Computed values

r²SCAN+rVV10 gives K3Sr16Sm5As2S22 [Cm, no. 8] a formation energy from the elements of -2.33 eV atom⁻¹. DFT (r2SCAN) predicts that Li8SrPb3Ge4S16 [I-4m2, no. 119] has a formation energy from the elements of -1.07 eV atom⁻¹. r²SCAN+rVV10 gives Ir3OsSb3Te2S3 [R3, no. 146] a formation energy from the elements of -0.43 eV atom⁻¹. DFT (r2SCAN) gives zirconium nickel tin [Pnma, no. 62] a formation energy from the elements of -0.55 eV atom⁻¹.